Calculated properties

According to the study of a defect (r2SCAN, against HSE06's band edges), a rhodium-on-tin substitution (Rh_Sn) in Cd2SnSiP4 in I-4, #82 has a defect formation energy (DFE) with EF at the center of the band gap, under defect-favoring growth conditions of 2.62 eV and a formation energy of the defect on its preferred site (Fermi level at midgap, most favourable chemical potentials) of 2.62 eV.